First-principles data

PBEsol run on Si-substituted Pca2₁ HfO2, 6.25% of cation sites, (111) film at -1% biaxial strain, one quasi-random Hf30Si2O64 cell, uniform polarization reversal through the tetragonal structure (remark: not checked against measurements; the tetragonal structure is distorted) finished: energy barrier to polarisation reversal, ΔEb = 31.2 meV per formula unit, energy of the switched state referenced to the as-built state, dopants staying on the same sites = 8.8 meV per formula unit, spontaneous polarisation along c, taken as half the switched charge = 41.5 μC/cm²
B2GP-PLYP-D3(BJ)//ωB97X-D3(BJ) run on gas-phase ion-pair formation e⁻ + Mo(O)MeCl → MoOCl⁺ + CH3⁻ + e⁻ (remark: not checked against measurements) finished: Eth (thermochemical, 0 K) = 11.06 eV
r²SCAN with semicore states run on amorphous InGaZnO4 (cooled at 3 K/ps), O atom (bonded to 2 In and 1 Ga at 1.88 to 2.19 Å), defect-free, quenched sample 7 (remark: such values missed their lab check; a learned potential made the glass; the sign means little, as η is near 1) finished: oxygen-17 quadrupolar coupling C_Q = -5.29 MHz
scalar-relativistic Hartree-Fock run on neutral Ga atom interacting with a neutral Ba atom in vacuum, lowest electronic state found, classical scattering by the repulsive part of the potential, by centre-of-mass energy (remark: not checked against measurements) finished: cross section for momentum transfer at an energy of 100 eV = 5.06 Å², cross section for momentum transfer at an energy of 300 eV = 3.05 Å², cross section for momentum transfer at an energy of 1000 eV = 1.68 Å², cross section for momentum transfer at an energy of 3000 eV = 0.884 Å²
PBEsol ΔSCF on HSE06 geometries run on Al2O3 on cation-terminated In0.5Ga0.5As(001), O atom (bonded to 3 Al at 1.80 to 1.96 Å; 2.7 Å from the defect's centre; 2.6 Å into the amorphous Al2O3 from the interface) at an O vacancy (charge +2; 3.3 Å into the amorphous Al2O3 from the interface) in a stack (remark: atoms' shifts narrowly missed their lab check; one small model of the interface; the alloy is an ordered stand-in) finished: O 1s CLS vs. the same atom with the defect absent = 1.46 eV, initial-state O 1s binding energy shift relative to the same atom in the defect-free structure = 1.44 eV, final-state contribution to the O 1s core-level shift relative to the same atom without the defect = 0.02 eV
ωB97M-V//r²SCAN+rVV10 run on amorphous Si3N4 with surface densities of 4.3 NH2 and 4.3 NH per nm², reaction Ru(tmm)(CO)3 → Ru(tmm)(CO)2* + CO (Ru(tmm)(CO)3 = tricarbonyl(trimethylenemethane)ruthenium) at a full inhibitor layer of HCOOH (bound by HCOOH + NH2* → CHO2* + NH3; 4.3 per nm²), 1.16 nm² cell (remark: not checked against measurements; an unconfirmed saddle; its edge-sharing tetrahedra may be unusually reactive; one patch of a glass that a learned potential made; the slab has a lower form) finished: ETS relative to the separated reactants = 0.98 eV, transition-state energy relative to the adsorbed state = 1.65 eV, inhibitor-induced shift in transition-state energy (inhibited minus uninhibited surface, each at its best site) = 0.13 eV
HSE06 on r²SCAN+rVV10 geometries run on HfO2:(Lu,Ta) in the polar Pca2₁ phase, on 12.5% and 12.5% of cation sites respectively, stress-free, one quasi-random Hf24Lu4Ta4O64 cell, lowest unconstrained path found for polarization reversal in 32 formula units finished: theoretical energy band gap (at the transition state) = 5.2 eV
HSE06 run on rhombohedral GeTe, sodium interstitial (remark: this charge state isn't settled) finished: Na–Te nearest-neighbour bond length for charge -1 = 2.81 Å
LAK on r²SCAN geometries run on In-Ga-Zn oxide (amorphous, 3:1:2 metal atomic ratio), Zn atom (bonded to 5 O at 1.93 to 2.44 Å), defect-free, quenched sample 3 (remark: such values missed their lab check; a learned potential made the glass) finished: C_Q(⁶⁷Zn) = -21.6 MHz
ωB97M-V/SMD//B3LYP-D4 run on aqueous cleavage of the Si-Si bond of SiH3-SiH3 (a cluster model of silicon) by F⁻ with NH4⁺, 3 further explicit waters, etchant at 1 mol/L, its parts already together, a second alternative to the lowest path found, associative path (remark: this method missed its lab check) finished: effective activation Gibbs energy at 25 °C (maximum rise above the lowest preceding minimum, reactants included) = 101.7 kJ/mol
RPBE//rev-vdW-DF2 run on reaction ScCpCl* → ScCl* + (Cp)* on Al/Sc-terminated Al3Sc(111) (remark: this method puts whole depositions too far uphill) finished: reaction energy with each species adsorbed separately = 1.27 eV
ωB97X-D3(BJ) run on gaseous SiF3Br, name: bromotrifluorosilane finished: distance from central Si to ligand F = 1.573 Å, internuclear separation R(Si–Br) = 2.159 Å, ∠Br–Si–F = 110 deg, F–Si–F valence angle = 108 deg